According to HSE06, rhombohedral Mn3NiCu2O8 (space group R-3m) has a computed band gap E_g of 0.51 eV.

According to HSE06, tetragonal BeZn4S5 (space group I-4m2) has a computed band gap E_g of 3.76 eV.